MnHfF6 (space group R-3, no. 148)
functional: r2SCAN meta-GGA
net magnetic moment: 0.6 μB per atom

H4CoO2F2 (space group C2/m, no. 12)
functional: PBE0-1/3
net magnetic moment: 0.3 μB per atom